## a-InGaZnO₄ (low density, 5.24 g/cc), O atom (bonded to 2 In and 1 Zn; 1.97 Å from the defect) at interstitial H (charge -1; as a hydroxyl; nearest metals Zn at 2.3 Å, Zn at 2.6 Å, In at 2.9 Å, In at 3.0 Å and In at 3.3 Å)
r²SCAN results
remark: such values missed their lab check; a learned potential made the glass; metals trap two of the electrons, and in HSE06 such forms are almost never as stable as charge +1
C_Q(¹⁷O): 3.05 MHz
electric-field-gradient (EFG) asymmetry η: 0.13

## Zr₄Al₃ in P6/mmm, off-center Cl on Zr's site, Zr site, Wyckoff 2e
RPBE + defect scattering theory results
remark: not checked against measurements
isotropic average of the dilute-limit defect resistivity per at.%: 30.5 μΩ cm per at.%

## sinoite (disilicon dinitride oxide), complex formed by a vacancy on the Si sublattice and a vacancy on the N sublattice, lowest formation energy configuration for each q
DD-r2SCAN results
remark: the supercell may bias an open shell's anisotropy; not checked against measurements
P_min (q = 0), lowest principal value of the elastic dipole tensor P_ij (P > 0 for expansion): -45.6 eV
intermediate principal elastic dipole component, charge 0 (sign convention: positive = expansive): -0.5 eV
P_1 in the 0 charge state (elastic dipole principal values ordered P_1 ≥ P_2 ≥ P_3, positive for dilatation of the crystal): 0.8 eV

## first transition state in the aqueous cleavage of the Ga-As bond of Ga(OH)2(H2O)-AsH2 (a cluster model of GaAs) by acetic acid, 3 further explicit waters, etchant at 1 mol/L, a path on which the metal first binds the new group; at this point: 3 H transfers
B3LYP-D4/C-PCM results
Ga–As(leaving group) distance: 2.446 angstrom
imaginary frequency magnitude: 1068 cm-1

## the Ir adatom on Si-terminated MnP-type IrSi(011), ideal cut, lowest-energy termination
PBEsol results
remark: not checked against measurements; the perfect crystal would probably distort at 0 K; the crystal distorts easily, so it may depend on the cell; may not be converged with the cell's size
effective formation energy for the stoichiometric composition of the bulk at 300 °C, relative to that bulk: 1.20 eV

## wurtzite GaN with Gd on 8.33% of the cation sites, (0001) film at +1% biaxial strain, one quasi-random Ga44Gd4N48 cell
LDA results
remark: not checked against measurements
ε_⊥^S (static, E ⊥ c): 10.70
c-axis static dielectric constant, strain-clamped: 12.09

## Rh₂Si in Pnma, (101) surface plane, outer planes as cut: Rh/Rh/Rh/Si at depths of 0.0/0.2/0.4/0.7 Å, number 1 by rising energy of 2 such terminations, which differ deeper down, axes: 5.5 × 3.9 × 7.4 Å
RPBE//rev-vdW-DF2 results
remark: not checked against measurements
work function Φ: 4.40 eV

## AlN, layered hexagonal, buckling suppressed by constraint, La dopant on 8.33% of cation sites, in-plane lattice fixed to that of wurtzite (0001) at +3% biaxial strain, one Al₄₄La₄N₄₈ special quasirandom structure
r2SCAN+rVV10 results
average volume per cation: 20.85 Å^3
lattice parameter ratio c/a: 1.371
(σ_xx + σ_yy)/2 with z along the plane normal, tensile positive: -10.8 GPa

## vacuum-separated HfO₂ (011) slab containing 8 cation planes and constructed from the non-centrosymmetric orthorhombic structure (space group Pca2_1), polar axis ∥ c, biaxial strain ε = -3%, 1 × (OH⁻ on the +P face, H⁺ on the −P face) added per 35 Å² surface cell
r2SCAN on r2SCAN+rVV10 geometries results
remark: not checked against measurements
parent-crystal energy at the film's strain, referenced to the bulk monoclinic P21/c phase at zero strain: 153.5 meV per cation

## otherwise H-covered 4H-SiC(000-1) with bilayer steps, reaction SiH2Cl2(g) → SiHCl2* + H* (dissociative adsorption) at two neighbouring atoms of a step's edge (bare Si and bare Si), 2.62 nm² cell
r2SCAN+rVV10 results
remark: not checked against measurements; a structure isn't fully relaxed; its electronic state is in doubt
reaction energy from separated reactants to product: -3.08 eV

## Si (silicon) in Fd-3m, cleavage through a sheet of Sn on Si sites in the (111) plane, Γ_Sn = 1.95 nm⁻² (1 per 4 primitive 2D cells), cell charge q = 0, cleaved between atomic planes spaced by 2.36 Å
PBEsol on rescaled r2SCAN geometries results
remark: not checked against measurements; may depend on the slab's thickness; less certain, as the guest may lift the face's reconstruction
segregation energy per Sn atom from the bulk to the relaxed fracture surface (negative for an embrittler): -0.71 eV
change in relaxed work of separation ΔW_sep/W_sep,0 relative to the pure crystal: -7.9 %
Griffith work of fracture after relaxation (both fracture surfaces together): 2.61 J/m^2

## rutile SnO2 in P42/mnm, Zr on Sn's site, neutral, 1e20 defects/cm³, averaged over directions
PBEsol (partly with r2SCAN force constants) + T-matrix and Boltzmann transport results
remark: the same calculation in r2SCAN missed its lab check
lattice thermal conductivity at 300 K with defect scattering from the mass difference only: 37.5 W/mK
κ_L (300 K, defect IFC perturbation only): 34.7 W/mK

## CO elimination from gaseous Pt(CO)₂(NH₃)⁺ yielding Pt(CO)(NH₃)⁺
ωB97M-V//ωB97X-D3(BJ) results
remark: not checked against measurements
0 K dissociation energy: 0.87 eV

## hydroxylated bixbyite In2O3(111), with 3.4 bridging OH per nm², C atom (in C3H9Si; bonded to 3 H and Si; one of 3 alike) of the adsorbed product of the step O-H* + SiMe3(NMe2) → O-SiMe3* + HNMe2, coverage 0.56 per nm²
r2SCAN ΔSCF on r2SCAN+rVV10 geometries results
remark: its lab check passed, but had no case like this; the product may have lower forms
C 1s binding energy (referenced to the vacuum level of the adsorbate-free surface, calibrated to one measured line): 288.50 eV

## gaseous GaFBr2⁺, doublet, cation of: dibromofluorogallium
ωB97X-D3(BJ) results
ω_harm (mode 1 of 6, numbered by increasing wavenumber): 107 cm-1
ω_harm (mode 2 of 6, numbered by increasing wavenumber): 120 cm-1
ω_harm (mode 3 of 6, numbered by increasing wavenumber): 128 cm-1
ω_harm (mode 4 of 6, numbered by increasing wavenumber): 238 cm-1
ω_harm (mode 5 of 6, numbered by increasing wavenumber): 314 cm-1
ω_harm (mode 6 of 6, numbered by increasing wavenumber): 799 cm-1

## the aqueous cleavage of the Si-N bond of Si(NH2)-NH at a corner of the cage Si4(NH)6, whose other corners bear H (a cluster model of silicon nitride) by HF2⁻, 3 further explicit waters, etchant at 1 mol/L, an alternative to the lowest path found, associative path
r2SCAN-D4/SMD//B3LYP-D4 results
remark: this method missed its lab check; ωB97M-V's Si-N barriers are far below those from measured etch rates
effective activation Gibbs energy at 25 °C (maximum rise above the lowest preceding minimum, reactants included): 36.1 kJ/mol